DFT results

DFT-PBEsol run on ordered AlP0.5Sb0.5 (R3m, rhombohedral) finished: lowest optical phonon at the zone centre (negative if imaginary) = 40.71 cm⁻¹, mean lattice thermal conductivity at 300 K = 18.03 W/(m K), lattice thermal conductivity across the c axis at 300 K = 21.82 W/(m K), mean lattice thermal conductivity at 300 K with a single isotope of each element = 18.18 W/(m K)